a substrate-free HfO2 film with a thickness of 2 cation layers, cut parallel to the (001) plane of the polar Pca21 crystal (polar c axis, 1×2 supercell, 1 O²⁻ added to the positive surface and as many removed from the negative surface per 52 Å² cell, surfaces labeled by the as-cut polarization) was studied in r²SCAN+rVV10 (remark: not checked against measurements; the film left that phase as it relaxed, and what it became depends on the search; the k-mesh can miss a band edge), where its ionization potential E_vac − E_VBM at the positively polarized surface equals 8.19 eV, its ionization energy of the negative polar surface equals 8.19 eV, its P+ surface electron affinity equals 3.75 eV, its Eea (negatively polarised face) equals 3.75 eV and its calculated band-gap energy (counting any surface states) equals 4.5 eV.
Within one-shot HSE06 on r²SCAN+rVV10 orbitals and geometries, a substrate-free ZrO2 film 5 cation layers thick, cut parallel to the (211) plane of the antipolar Pbca crystal (indexed with a = 10.1 Å, b = 5.3 Å, c = 5.1 Å, slab cell relaxed in plane, per-area values normalized to the as-cut area, no adsorbates) (remark: not checked against measurements; the k-mesh can miss a band edge) is found to have an average ionization potential of the two surfaces of 7.90 eV, an electron affinity averaged over both surfaces of 2.69 eV and a calculated band-gap energy (counting any surface states) of 5.2 eV.
a free-standing (001) film of 6 cation layers cut from tetragonal (P42/nmc) Hf0.5Zr0.5O2 (indexed on a 3.6 × 3.6 × 5.2 Å cell, Hf and Zr in alternate planes, bare) was studied in one-shot HSE06 on r²SCAN+rVV10 orbitals and geometries (remark: this method missed its lab check; the k-mesh can miss a band edge), where its ionisation energy from the bulk band edge (mean of both faces) equals 8.93 eV.
an unsupported (100) nanosheet of 9 cation layers taken from cubic rock-salt GaN (Fm-3m) (uncovered surfaces) was studied in one-shot HSE06 on r²SCAN+rVV10 orbitals and geometries (remark: this method missed its lab check; the k-mesh can miss a band edge), where its ionisation energy from the bulk band edge (mean of both faces) equals 5.35 eV.
Within r²SCAN+rVV10, a freestanding (11-20)-oriented α-Al2O3 (corundum structure, R-3c) film 6 cation layers thick (indices based on a 4.8 × 4.8 × 13.0 Å unit cell, bare surfaces) (remark: not checked against measurements; the k-mesh can miss a band edge) is found to have an average ionization potential of the two surfaces of 7.27 eV, an electron affinity averaged over both surfaces of 3.23 eV and a calculated band-gap energy (counting any surface states) of 4.0 eV.
a free-standing (101) film of 4 cation layers cut from anatase (I41/amd) TiO2 (2×1 cell, with 4 H2O taken up on each face per 39 Å² cell) was studied in r²SCAN+rVV10 (remark: not checked against measurements; some molecules are loosely bound and turn easily; sensitive to the arrangement of H; the k-mesh can miss a band edge), where its average ionization potential of the two surfaces equals 7.62 eV, its electron affinity averaged over both surfaces equals 4.92 eV and its calculated band-gap energy (counting any surface states) equals 2.7 eV.